Simulation summary

NaHCl₂ in Pnnm, uniaxial [010] strain of +4.5%
functional: TASK
remark: doubtful
average electron effective mass: 2.02 m₀

KSnAs in P63mc
functional: WC
average electron effective mass: 0.10 m₀

CdBeGe₂P₄ in I-4
functional: DFT-PBEsol
average electron effective mass: 0.25 m₀

MgZn2InGaO6 in Pm, +1.5% biaxial strain in the (001) plane
functional: mBJ
average electron effective mass: 0.38 m₀

magnesium aluminum oxide spinel in Fd-3m, (110) in-plane biaxial strain of -0.5%
functional: DFT-HSE06
average electron effective mass: 0.39 m₀

beta-CuCNS in P6₃mc, uniaxial [11-20] strain of -4.5%
functional: mBEEF
remark: doubtful
average electron effective mass: 0.86 m₀

Mo2W2S7Te in P3m1, -0.8% uniaxial strain along [11-20]
functional: HSE06+D3
remark: doubtful: two programs disagree under rev-vdW-DF2
average electron effective mass: 0.39 m₀

YOBr in P4/nmm, on the lattice of SbOBr
functional: rev-vdW-DF2
average electron effective mass: 0.68 m₀

NaLiSnF6 in P312
functional: OFR2
average electron effective mass: 0.72 m₀

Ca2CN2H2 in P-3m1, on the lattice of Sr2CN2H2
functional: GLLB-SC
average electron effective mass: 0.99 m₀

RbMg4Sb3 in P4/mmm, +1% uniaxial strain along [001]
functional: mTASK
average electron effective mass: 0.41 m₀

C₂H₇N₃S₂ in P-1, at p = 1 GPa
functional: HSE06+D3(BJ)
average electron effective mass: 1.56 m₀

HgCu₂SiS₂TeSe in P1, ε_biax = -4.5% in the (001) plane, all other strains zero
functional: DFT-r2SCAN
remark: doubtful
average electron effective mass: 0.16 m₀

AuRbS₂ in Cmcm
functional: DFT-PBEsol
average electron effective mass: 0.60 m₀

LaMg₂SbO₆ in R3
functional: WC
average electron effective mass: 0.44 m₀

AgSc₅S₈ in F-43m
functional: DFT-r2SCAN
average electron effective mass: 0.66 m₀

Zn₃Mg₃P₄ in P-43m
functional: DFT-PBEsol
average electron effective mass: 0.57 m₀

Rn in Fm-3m
functional: r2SCAN+D3(BJ)
average electron effective mass: 0.32 m₀

W₂S₃Se in Cm, (100) in-plane biaxial strain of +2.4%
functional: r2SCAN+rVV10
remark: doubtful
average electron effective mass: 0.42 m₀

Ag₃ScAs₂O₈ in C2/m, ε_biax = +2.4% in the (100) plane, all other strains zero
functional: DFT-HSE06
average electron effective mass: 0.39 m₀

C₄H₁₀F₄SiS₂ in P2₁/c, cell parameters taken from C₄H₁₀F₄GeS₂
functional: DFT (LDA)
average electron effective mass: 1.32 m₀

Sn₂SeTe in Cm, cell parameters taken from Pb₂SeTe
functional: DFT-HSE06
average electron effective mass: 0.21 m₀

Ba2Sr4N3H3 in C2/m, +0.5% biaxial strain in the (010) plane
functional: DFT-PBEsol
average electron effective mass: 0.55 m₀

Al₂B₄As₃PSb₂ in Cm
functional: DFT-r2SCAN
remark: doubtful
average electron effective mass: 0.17 m₀